* Mg8Hg8Cd15ZnSe32 in P-4: HSEsol calculated E_gap with SO coupling 1.41 eV, crystal density 5.75 g/cm³, energy relative to competing phases 13 meV atom⁻¹
* Cs16Cu15KSe16 in C2/m: HSEsol calculated E_gap with SO coupling 2.47 eV, crystal density 4.53 g/cm³, energy relative to competing phases 58 meV atom⁻¹
* CaMg7Cd8Te8Se8 in P1: HSEsol calculated E_gap with SO coupling 1.61 eV, crystal density 4.71 g/cm³, energy relative to competing phases 84 meV atom⁻¹
* BiIn7S48Sc24 in R3: r²SCANh calculated E_gap with SO coupling 2.17 eV, crystal density 3.50 g/cm³, energy relative to competing phases 46 meV atom⁻¹
* Ag4GaIn3O32Se8 in C2/m: r²SCANh calculated E_gap with SO coupling 2.54 eV, crystal density 4.83 g/cm³, energy relative to competing phases 4 meV atom⁻¹
* CaO48Pb15Zr16 in Imm2: HSE06 calculated E_gap with SO coupling 3.74 eV, crystal density 7.74 g/cm³, energy relative to competing phases 50 meV atom⁻¹
* MgIn8Ga16Al6PoO48 in C2: HSEsol calculated E_gap with SO coupling 3.36 eV, crystal density 5.99 g/cm³, energy relative to competing phases 64 meV atom⁻¹
* Al6BIn17O36 in P1: HSE06 calculated E_gap with SO coupling 2.94 eV
* O26SeZn27 in F-43m: HSE06 calculated E_gap with SO coupling 1.84 eV, crystal density 5.67 g/cm³, energy relative to competing phases 40 meV atom⁻¹
* BiIn7La24O48 in Cm: HSEsol calculated E_gap with SO coupling 3.38 eV, crystal density 6.62 g/cm³, energy relative to competing phases 32 meV atom⁻¹
* Ba7CdGa32O56 in C2: HSE06 calculated E_gap with SO coupling 3.92 eV
* HgN24Ta8Zn15 in P1: r²SCANh calculated E_gap with SO coupling 3.20 eV, crystal density 8.05 g/cm³, energy relative to competing phases 45 meV atom⁻¹
* LuBi8In3Nb4O28 in P2/m: HSE06 calculated E_gap with SO coupling 2.67 eV, crystal density 8.11 g/cm³, energy relative to competing phases 53 meV atom⁻¹
* O32Pb8Ti7Zr in Fmm2: HSE06 calculated E_gap with SO coupling 2.65 eV, crystal density 7.40 g/cm³, energy relative to competing phases 90 meV atom⁻¹
* orthorhombic Mo3O12Y2 in Pbcn, temperature: 300, carriers: electrons, doping: 19: r²SCAN's bands with HSE06's correction to the gap (with spin-orbit coupling) calculated E_gap with SO coupling 5.47 eV; vs experiment: Mo3O12Y2 (phase not stated): optical gap = 4.1 eV (undoped, sol-gel sample, absorbs water, optical absorption)
* Ga15Ge8InS8 in C2: r²SCANh calculated E_gap with SO coupling 1.59 eV, crystal density 4.66 g/cm³, energy relative to competing phases 15 meV atom⁻¹